Calculated properties

r2SCAN+rVV10 run on bare W(110), full inhibitor layer of butylphosphonic acid (bound by BuPO3H2 → PC4H10O3* + ½ H2), 1.48 nm² cell, 5.4 molecules per nm² (remark: its electronic state is in doubt; some protons have moved) finished: average O-W distance in the surface bonds = 2.17 Å, mean qB of the largest adsorbed fragment of each molecule = -0.71 e, change in surface dipole moment per simulation cell from the uninhibited surface (positive when its positive end faces outward) = 2.18 e Å